Simulation summary

1. tetragonal SrZnGaAl2 [No. 107]: DFT-r2SCAN mean net atomic charge of Sr from Bader analysis 1.34 e, mean net atomic charge of Zn from Bader analysis -1.22 e, mean net atomic charge of Ga from Bader analysis -1.62 e, mean net atomic charge of Al from Bader analysis 0.75 e
2. rhombohedral Sc2SnN [No. 166]: DFT-r2SCAN mean net atomic charge of Sc from Bader analysis 1.59 e, mean net atomic charge of Sn from Bader analysis -1.13 e, mean net atomic charge of N from Bader analysis -2.05 e
3. monoclinic KBiSn2F8 [No. 10]: r²SCAN+rVV10 mean net atomic charge of K from Bader analysis 0.90 e, mean net atomic charge of Bi from Bader analysis 2.25 e, mean net atomic charge of Sn from Bader analysis 1.62 e, mean net atomic charge of F from Bader analysis -0.80 e
4. rhombohedral UHIBr [No. 160]: r²SCAN+rVV10 mean net atomic charge of U from Bader analysis 1.85 e, mean net atomic charge of H from Bader analysis -0.61 e, mean net atomic charge of I from Bader analysis -0.57 e, mean net atomic charge of Br from Bader analysis -0.66 e
5. tetragonal SrPtAuGa2 [No. 129]: DFT-r2SCAN mean net atomic charge of Sr from Bader analysis 1.45 e, mean net atomic charge of Pt from Bader analysis -1.43 e, mean net atomic charge of Au from Bader analysis -0.86 e, mean net atomic charge of Ga from Bader analysis 0.42 e
6. tetragonal Ra2TeF2 [No. 139]: r²SCAN+rVV10 mean net atomic charge of Ra from Bader analysis 1.59 e, mean net atomic charge of Te from Bader analysis -1.43 e, mean net atomic charge of F from Bader analysis -0.88 e
7. tetragonal Co4NiRhIr2 [No. 123]: DFT-r2SCAN mean net atomic charge of Co from Bader analysis 0.41 e, mean net atomic charge of Ni from Bader analysis 0.05 e, mean net atomic charge of Rh from Bader analysis -0.26 e, mean net atomic charge of Ir from Bader analysis -0.71 e
8. monoclinic Sr2Pd2Ga [No. 15]: DFT-r2SCAN mean net atomic charge of Sr from Bader analysis 1.30 e, mean net atomic charge of Pd from Bader analysis -1.14 e, mean net atomic charge of Ga from Bader analysis -0.33 e
9. orthorhombic LaAu [No. 63]: DFT-r2SCAN mean net atomic charge of La from Bader analysis 1.50 e, mean net atomic charge of Au from Bader analysis -1.50 e
10. rhombohedral Mg4Pd2AgAu [No. 166]: DFT-r2SCAN mean net atomic charge of Mg from Bader analysis 1.59 e, mean net atomic charge of Pd from Bader analysis -1.60 e, mean net atomic charge of Ag from Bader analysis -1.26 e, mean net atomic charge of Au from Bader analysis -1.91 e
11. orthorhombic CsYbAlSe3 [No. 63]: r²SCAN+rVV10 mean net atomic charge of Cs from Bader analysis 0.81 e, mean net atomic charge of Yb from Bader analysis 1.51 e, mean net atomic charge of Al from Bader analysis 2.16 e, mean net atomic charge of Se from Bader analysis -1.49 e
12. triclinic C13H8N3O7Re [No. 2]: r²SCAN+rVV10 mean net atomic charge of Re from Bader analysis 1.59 e, mean net atomic charge of C from Bader analysis 0.69 e, mean net atomic charge of O from Bader analysis -1.22 e, mean net atomic charge of N from Bader analysis -1.34 e, mean net atomic charge of H from Bader analysis 0.25 e
13. monoclinic Ti3NbO8 [No. 12]: r²SCAN+U mean net atomic charge of Ti from Bader analysis 2.33 e, mean net atomic charge of Nb from Bader analysis 2.88 e, mean net atomic charge of O from Bader analysis -1.23 e
14. monoclinic C6H6Cl5NZr [No. 14]: r²SCAN+rVV10 mean net atomic charge of N from Bader analysis -1.24 e, mean net atomic charge of H from Bader analysis 0.20 e, mean net atomic charge of Zr from Bader analysis 2.43 e, mean net atomic charge of C from Bader analysis 0.06 e, mean net atomic charge of Cl from Bader analysis -0.55 e
15. Ti6FeSn2 [P-62m]: DFT-r2SCAN mean net atomic charge of Ti from Bader analysis 0.96 e, mean net atomic charge of Fe from Bader analysis -2.37 e, mean net atomic charge of Sn from Bader analysis -1.68 e
16. monoclinic Mg3Hf2NbN6 [No. 12]: DFT-r2SCAN mean net atomic charge of Mg from Bader analysis 1.73 e, mean net atomic charge of Hf from Bader analysis 2.33 e, mean net atomic charge of Nb from Bader analysis 2.19 e, mean net atomic charge of N from Bader analysis -2.00 e
17. monoclinic Y4CS [No. 10]: DFT-r2SCAN mean net atomic charge of C from Bader analysis -2.48 e, mean net atomic charge of S from Bader analysis -1.81 e
18. YHfAu6 [Pmm2]: DFT-r2SCAN mean net atomic charge of Y from Bader analysis 1.86 e, mean net atomic charge of Hf from Bader analysis 1.95 e, mean net atomic charge of Au from Bader analysis -0.63 e
19. hexagonal Hf6PtSb2 [No. 189]: DFT-r2SCAN mean net atomic charge of Hf from Bader analysis 1.07 e, mean net atomic charge of Pt from Bader analysis -2.69 e, mean net atomic charge of Sb from Bader analysis -1.86 e
20. monoclinic Ba2SiSe4 [No. 14]: r²SCAN+rVV10 mean net atomic charge of Ba from Bader analysis 1.47 e, mean net atomic charge of Si from Bader analysis 2.22 e, mean net atomic charge of Se from Bader analysis -1.29 e
21. tetragonal Ca2Pt4CuSn3 [No. 115]: DFT-r2SCAN mean net atomic charge of Ca from Bader analysis 1.45 e, mean net atomic charge of Pt from Bader analysis -1.14 e, mean net atomic charge of Cu from Bader analysis 0.10 e, mean net atomic charge of Sn from Bader analysis 0.52 e
22. tetragonal CaY2O2 [No. 139]: r²SCAN+rVV10 mean net atomic charge of Ca from Bader analysis 0.88 e, mean net atomic charge of Y from Bader analysis 1.05 e, mean net atomic charge of O from Bader analysis -1.49 e
23. Rb2PuBr6 [P21/c]: r²SCAN+U mean net atomic charge of Rb from Bader analysis 0.87 e, mean net atomic charge of Pu from Bader analysis 2.09 e, mean net atomic charge of Br from Bader analysis -0.64 e
24. Ba2Sr6MnTi7O24 [Cmm2]: r²SCAN+U mean net atomic charge of Ba from Bader analysis 1.56 e, mean net atomic charge of Sr from Bader analysis 1.63 e, mean net atomic charge of Mn from Bader analysis 2.02 e, mean net atomic charge of Ti from Bader analysis 2.37 e, mean net atomic charge of O from Bader analysis -1.31 e
25. Ti3NbC2As2 [P3m1]: DFT-r2SCAN mean net atomic charge of Ti from Bader analysis 1.60 e, mean net atomic charge of Nb from Bader analysis 1.50 e, mean net atomic charge of C from Bader analysis -1.97 e, mean net atomic charge of As from Bader analysis -1.18 e
26. MnPt6Ge [P4/mmm]: DFT-r2SCAN mean net atomic charge of Mn from Bader analysis 1.13 e, mean net atomic charge of Pt from Bader analysis -0.32 e, mean net atomic charge of Ge from Bader analysis 0.79 e
27. cubic ordered Hf0.25Ti0.75C [No. 221]: DFT-r2SCAN mean net atomic charge of Hf from Bader analysis 2.04 e, mean net atomic charge of Ti from Bader analysis 1.79 e, mean net atomic charge of C from Bader analysis -1.85 e
28. rhombohedral Nb3V3Pt2 [No. 155]: DFT-r2SCAN mean net atomic charge of Nb from Bader analysis 0.71 e, mean net atomic charge of V from Bader analysis 0.76 e, mean net atomic charge of Pt from Bader analysis -2.20 e
29. CaScPt2Ga [I-4m2]: DFT-r2SCAN mean net atomic charge of Ca from Bader analysis 1.45 e, mean net atomic charge of Sc from Bader analysis 1.59 e, mean net atomic charge of Pt from Bader analysis -1.61 e, mean net atomic charge of Ga from Bader analysis 0.18 e
30. tetragonal Ca2CuIn6Sn2 [No. 123]: DFT-r2SCAN mean net atomic charge of Ca from Bader analysis 1.32 e, mean net atomic charge of Cu from Bader analysis -0.38 e, mean net atomic charge of In from Bader analysis -0.14 e, mean net atomic charge of Sn from Bader analysis -0.70 e
31. monoclinic C7H5ClO2Os [No. 14]: r²SCAN+rVV10 mean net atomic charge of Os from Bader analysis 1.07 e, mean net atomic charge of H from Bader analysis 0.14 e, mean net atomic charge of C from Bader analysis 0.17 e, mean net atomic charge of O from Bader analysis -1.20 e, mean net atomic charge of Cl from Bader analysis -0.58 e
32. trigonal K3CaZn2F9 [No. 164]: DFT-r2SCAN mean net atomic charge of K from Bader analysis 0.90 e, mean net atomic charge of Ca from Bader analysis 1.65 e, mean net atomic charge of Zn from Bader analysis 1.51 e, mean net atomic charge of F from Bader analysis -0.82 e